First-principles data

Crystal & Space group & System & Theory & Remark & Result \\
\hline
Ni2V4O9 & P-3c1 & - & r2SCAN+rVV10 & - & shear modulus G 85 GPa; elastic modulus 227 GPa \\
xanthiosite (nickel arsenate) & - & species: O2 & r2SCAN+U & - & energy cost of O2 loss 3.73 eV per molecule; mass of O2 liberated in step 1 per unit mass of starting material 4.0 % \\
intermetallic Ti3Ir3Al2 & P4/mmm & (108) slab & r2SCAN meta-GGA & - & workfunction 4.6 eV \\
mercury zinc sulfide (HgZnS2) & R3m & (01-15) slab & r2SCAN meta-GGA & may be polar & surface energy 0.4 J/m2 \\
Ag8Al8Cd15IrO32 & I-4 & - & r2SCAN meta-GGA & - & atomic volume 14 Å³ per atom \\
Y4SbS2 & Cmcm & (012) surface & r2SCAN+rVV10 & - & surface energy 1.1 J/m2 \\
YCoPO & P4/nmm & - & r2SCAN meta-GGA & - & shear modulus G 63 GPa; elastic modulus 160 GPa \\
hafnium carbodiimide (Hf(CN2)2) & Pbcn & - & r2SCAN meta-GGA & - & theoretical density 3.80 g cm⁻³; E_compound − E_competing phases 25 meV atom⁻¹; crystal binding energy relative to isolated atoms 6.45 eV/atom \\
CuGePS & R3m & - & r2SCAN meta-GGA & - & net magnetization 0.0 Bohr magnetons per atom \\
Al3BN4 & Cm & - & G0W0@r2SCAN & - & calculated QP gap at the G0W0 level 5.99 eV \\
barium nickel silicide (Ba2NiSi3) & P-62m & - & r2SCAN meta-GGA & - & net magnetization 0.0 Bohr magnetons per atom \\
K2InBi & Pbcm & - & r2SCAN+rVV10 & - & atomic volume 36 Å³ per atom \\
niobium triselenide (NbSe3) & P21/m & - & r2SCAN+rVV10 & - & exfoliation energy E_exf (dispersion term omitted) 5.5 meV/Å² \\
La3Ni3Cu & Cmcm & - & r2SCAN meta-GGA & - & atomic volume 20 Å³ per atom \\
intermetallic Hf2Co3Ni4 & C2/m & - & r2SCAN meta-GGA & - & net magnetization 0.0 Bohr magnetons per atom \\
zirconium titanium oxide (ZrTi2O) & Cmmm & (001) slab & r2SCAN meta-GGA & - & workfunction 3.7 eV \\